Calculated properties

a free-standing (100) film of 6 cation layers cut from antipolar orthorhombic (Pbca) ZrO2, indexed on a 10.1 × 5.3 × 5.1 Å cell, with 1 × (O replaced by NH) on each face per 27 Å² cell
functional: PBEsol on r2SCAN+rVV10 geometries
remark: not checked against measurements
surface energy γ (mean of both faces, relative to the crystal and free NH3 and H2O at 0 K): 2.52 J m-2
formation energy relative to bulk monoclinic P21/c and gas-phase NH3 and H2O at 0 K: 744.1 meV per cation
bulk energy difference ΔE, parent phase minus monoclinic (P21/c) phase: 41.0 meV per cation
formation energy per NH replacing one O of the pristine slab, using NH3 and producing H2O (negative if favorable): 1.336 eV